Simulation summary

HfSSe, freestanding sheet, -1% biaxial strain in its plane | PET-MAD-S 1.6 (machine-learned potential) | lowest ω_opt(Γ) (< 0 if imaginary): 116.9 cm⁻¹
SrAgNiAs2 in I-4m2, tetragonal, +2% biaxial strain in the (001) plane | MACE-MPA-0 (machine-learned potential) | lowest ω_opt(Γ) (< 0 if imaginary): -48.55 cm⁻¹
YInN2 in P4/mmm, tetragonal | DFT (PBEsol) | lowest ω_opt(Γ) (< 0 if imaginary): 113.7 cm⁻¹
WMoSe4 in P-6m2 | PBE+D3(BJ) | lowest ω_opt(Γ) (< 0 if imaginary): 28.46 cm⁻¹ | average ε∞: 13.73 | mean long-wavelength refractive index: 3.705